DFT results

Ni1 Si4 Ti1 in R-3m / hybrid DFT (HSE06) / calculated band gap: 0.0 eV
K1 La1 S1 Se1 in R3m / r2SCAN+SOC / calculated band gap: 2.7 eV
Ca4 Cu1 O6 Zn1 in C2/m / hybrid DFT (HSE06) / calculated band gap: 2.7 eV
Be1 Cd1 Se2 in Cm, -2.25% biaxial strain in the (010) plane, other dimensions held / hybrid DFT (HSE06) / calculated band gap: 2.7 eV
H1 In1 S1 in P-6m2, on the lattice of LaSH / hybrid DFT (HSE06) / calculated band gap: 0.0 eV
As1 In1 S4 Zn1 in Imma / hybrid DFT (HSE06) / calculated band gap: 1.7 eV
TiNiCuAl in F-43m, +1% biaxial strain in the (001) plane, other dimensions held / hybrid DFT (HSE06) / calculated band gap: 0.0 eV
Ag2 Cl6 Pb1 Sr1 in R-3, at 4.5 GPa / HISS / calculated band gap: 4.8 eV
wakefieldite (yttrium vanadate) / hybrid DFT (HSE06) / calculated band gap: 4.5 eV [experiment: band gap = 3.7 eV (host lattice of activated phosphor)]
Cd2 Mg1 S3 in P-3m1 / hybrid DFT (HSE06) / calculated band gap: 1.9 eV
Hg1 Na2 Se2 in I4/mmm, +1.6% biaxial strain in the (001) plane / DFT (r2SCAN) / calculated band gap: 1.5 eV
B1 Ba1 Br1 O3 Pb1 in P3, -1.2% biaxial strain in the (0001) plane / Hartree-Fock / calculated band gap: 11.1 eV
Mg6 S1 Se5 in C2/m / WC / calculated band gap: 1.9 eV
In1 O3 Sc1 in R32, on the lattice of InGaO3 / hybrid DFT (HSE06) / calculated band gap: 5.0 eV
Mg2Zn2S3Se in P3m1, +2% uniaxial strain along [11-20] / HSE12s / calculated band gap: 3.0 eV
Ca1 Rh4 Sn4 Sr1 in Cmmm, +3% uniaxial strain along [001] / DFT (LDA) / calculated band gap: 0.0 eV